First-principles data

Hg5S2Se2Te in R3m; PET-MAD-S 1.6 (machine-learned potential); elastic stiffness constant C44: 11.29 GPa; polycrystalline Poisson's ratio ν (Hill average): 0.369; longitudinal sound velocity vl (polycrystalline): 2.897 km/s; transverse elastic wave velocity in the polycrystal: 1.320 km/s; Debye temperature derived from elastic moduli: 143.6 K
AsBr6K2Tl in R3; LDA; ΔEf: -1.36 eV per atom